According to ωB97M-V//ωB97X-D3(BJ), the product complex of the gas-phase protolysis Hf(CH3O)4 + HI → Hf(CH3O)3I + CH3OH (singlet) (remark: not checked against measurements) has an enthalpy relative to the separated reactants at 298 K of -88.4 kJ/mol.
According to rev-vdW-DF2, the reaction Rh(C2H4)2(acac)* → Rh(CH3C(O)CHC(CH2)O)(C2H4)2* + H* on Rh(111) precovered with 1.3 acac per nm² (1.57 nm² cell, acac: acetylacetonate) has a transition-state C–H bond length for the bond being broken of 1.44 Å, a ν_imag of the transition state (magnitude, slab frozen) of 769 cm^-1, a net charge on the adsorbate at the saddle point (Bader partitioning) of -0.28 e and a ZPE difference between transition state and initial state of -0.13 eV.
According to transition-state theory on HSE06-D3(BJ)//r²SCAN+rVV10 with a ωB97M-V cluster correction, the reaction F* + H* → HF(g) (recombinative desorption) at facing atoms of two dimer rows (Ge-F and Ge-H) on otherwise H-passivated Si(001)-(2 × 1) surface (2.36 nm² cell) (remark: r2SCAN+rVV10 missed its lab check on barriers; a state with two lone dangling bonds may have a lower, spin-polarized form) has a log₁₀[k(400 °C)/s⁻¹] for the barrier-crossing step of -3.8, a log₁₀[k(600 °C)/s⁻¹] for the barrier-crossing step of 0.1, a log₁₀[k(800 °C)/s⁻¹] for the barrier-crossing step of 2.6 and a log₁₀[k(1000 °C)/s⁻¹] for the barrier-crossing step of 4.3.
At the DD-RSH-CAM level, B replacing P (B_P) in ordered In0.25Al0.75P (P-43m) (an ordered alloy) shows an ε(0/+) − E_v of 0.17 eV, an E_c − ε(0/+) of 2.38 eV, an ε(-/0) − E_v of 0.72 eV, an E_c − ε(-/0) of 1.83 eV, an ε(2-/-) − E_v of 1.28 eV and an E_c − ε(2-/-) of 1.26 eV.
At the r²SCAN ΔSCF on HSE06 geometries level, a Ga atom (bonded to 4 O at 1.81 to 1.95 Å; 2.4 Å from the defect's centre; 4.0 Å into the β-Ga2O3 from the interface) at interstitial H (charge +1; 4.0 Å into the β-Ga2O3 from the interface) in a stack of amorphous Al2O3 on (-201) β-Ga2O3 (remark: atoms' shifts narrowly missed their lab check; one small model of the interface; the glass has partly ordered) shows an E_B(Ga 2p, with defect) − E_B(Ga 2p, same atom without defect) of 0.73 eV.
According to rev-vdW-DF2, the band of the Ir-O stretch of O bonded to Ir and Mo (one mode per cell) at the reacting site after the step MoO2Cl* → MoO2* + Cl* (earlier: MoO2Cl2 dissociates at its bond to Cl) on clean Ir(111) (1.0 nm² cell) (remark: the product may have lower forms) has a bond length averaged over the stretching bonds of 2.132 Å.
According to r2SCAN, an O atom (bonded to 2 In and 2 Zn; 3.44 Å from the defect) at an O vacancy (charge 0; the missing O was bonded to 2 Ga and 1 Zn; nearest metals Ga at 1.3 Å, Zn at 1.9 Å, Ga at 2.7 Å, Zn at 2.8 Å and In at 3.4 Å) in amorphous oxide with a metal composition of In:Ga:Zn = 2:1:2 (remark: not checked against measurements; a learned potential made the glass; includes a lasting rearrangement of the glass; with the core hole its sign may differ) has an initial-state chemical shift of the O 1s binding energy from its mean in the defect-free film of -0.31 eV and an O 1s BE shift (initial state only, same atom, defective minus pristine) of -0.17 eV.
At the r²SCAN + T-matrix level, a H interstitial defect (H_i) in argutite (GeO2) (charge +1) (remark: not checked against measurements; the defect's scattering is probably a little low; a charged defect's resonance can depend on the cell's size) shows a ν_res, lowest resonant scattering frequency of phonons, sharp or broad, from phase shifts of 9.4 THz.
At the rev-vdW-DF2 level, the band of the O-H stretch of OH bonded to Si (one mode per cell) at the reacting site before the step Zr-O-H* + HfCl4 → Zr-O-HfCl3* + HCl (earlier: ZrCl4 binds at O-H and loses Cl as HCl, then H2O replaces the grafted group's Cl with OH, releasing HCl (three times)) on α-cristobalite SiO2(101) surface with 4.9 single silanol groups per nm² (1.6 nm² cell) (remark: such values missed their lab check in r2SCAN+rVV10) shows a wave number (harmonic) of 3653 cm^-1.
According to HSE06, Sn on Zn's site near the interface of amorphous Al2O3 on amorphous InGaZn4O7 (1.4 Å into the amorphous InGaZn4O7 from interface 2, at a site bonded to 4 O) (remark: one site in one model; shallow levels aren't counted; includes a wider rearrangement of the stack) has a stable charge state at the VBM of amorphous InGaZn4O7 of 2 e and a defect charge state with the Fermi level at the conduction band edge of amorphous InGaZn4O7 of 0.00 e.
According to LAK on r²SCAN geometries, a Zn atom (neighbours O at 1.96, 1.98, 2.01 and 2.05 Å; nearest metal Ga at 2.71 Å; 6.53 Å from the defect) at an O vacancy holding one H (charge 0; as H on metal; the missing O was bonded to 2 Ga and 1 Zn; nearest metals Ga at 1.6 Å, Zn at 1.8 Å, Ga at 3.0 Å, Zn at 3.3 Å and Ga at 3.4 Å) in Ga-Zn-O in the amorphous phase (Ga:Zn at. ratio 2:1) (remark: a learned potential made the glass; this form is never the stable one in HSE06) has a l = 0 component of the spin population in the atom's PAW augmentation sphere of 0.001 electrons, an α minus β p-electron population in the atom's PAW sphere of 0.000 electrons and a net spin of d character in the atom's projector augmented-wave sphere of 0.002 electrons.
According to r2SCAN, a Zn atom (bonded to 4 O; 3.38 Å from the defect) at an O vacancy holding two H (charge +2; as one H on metal and a hydroxyl; the missing O was bonded to 1 Ga and 3 Zn; nearest metals Ga at 1.7 Å, Zn at 2.3 Å, Zn at 2.8 Å, Zn at 3.0 Å and Zn at 3.4 Å) in amorphous Ga-Zn oxide (Ga:Zn = 1:2) (remark: such values missed their lab check; a learned potential made the glass) has a ⁶⁷Zn quadrupole coupling C_Q (eQV_zz/h) of -14.1 MHz and a quadrupolar asymmetry parameter η_Q of 0.13.